Simulation summary

vdW-DF-cx gives NaAu3Se2 in P-3m1 a c<sub>13</sub> of 20.62 GPa, a c<sub>33</sub> of 30.08 GPa, a c<sub>44</sub> of 18.06 GPa, a ν<sub>VRH</sub> of 0.365, a longitudinal acoustic velocity (polycrystalline average) of 2.177 km s⁻¹ and a transverse sound velocity v<sub>t</sub> of the polycrystalline aggregate of 1.004 km s⁻¹.
r2SCAN meta-GGA gives C<sub>3</sub>Ta<sub>2</sub>Zr in C2/m, no. 12 (ordered, space group Immm) a calculated band gap of 0.0 eV.
PET-OMAD-S+D3(BJ) (machine-learned potential) predicts that In2Al2SbPAs2 in P1 (P1 order with 67% unlike pairs) has a formation energy per atom of -0.2 eV/atom.
Tersoff (force field) gives GeSi3 in Pmn21 (-1.5% biaxial strain in the (001) plane) an average volume per atom of 20 Å³ per atom.
GGA-PBEsol predicts that LuAgV4O12 in P-1 has a θ<sub>D</sub>^el of 311.5 K.
r2SCAN meta-GGA gives I<sub>2</sub>Li<sub>4</sub>Se<sub>2</sub>Sr in P4/mmm, no. 123 a calculated minimum direct band gap of 2.490 eV.
BLYP predicts that AgAuCl<sub>3</sub>Cs in Ama2, no. 40 (+2.4% equibiaxial strain in (001)) (remark: doubtful) has a hole effective mass (harmonic mean over directions) of 3.944 m0.
GFN1-xTB (tight binding) gives 4H-CGe in P6<sub>3</sub>mc, no. 186 (+1% equibiaxial strain in (0001)) a calculated band gap of 2.9 eV.
In the lab, Ga2O3 (β, C2/m) shows a smallest direct gap of 4.9 eV (ARPES). AM05 gives Ga<sub>2</sub>O<sub>3</sub> in R3m, no. 160 a calculated minimum direct band gap of 1.757 eV.
GGA-PBEsol predicts that SSeSnZn in R3m, no. 160 has a crystal density of 4.530 g/cc, a mean nearest-neighbor separation of 2.479 Å, an a-axis length of 3.948 Å, a lattice constant c of 24.05 Å and an average Sn-site bond length (4 nearest neighbors) of 2.863 Å.
r2SCAN+D3(BJ)-ATM gives Li5NCl2 in R-3m (-1.5% uniaxial strain along [1-100]) a calculated band gap of 2.5 eV.
r2SCAN meta-GGA gives ordered Mg<sub>0.5</sub>Cd<sub>0.5</sub>Se in R3m, no. 160 (-0.5% equibiaxial strain in (10-10)) (remark: without LO-TO splitting) a maximum zone-center phonon frequency (no LO-TO splitting) of 283 cm-1.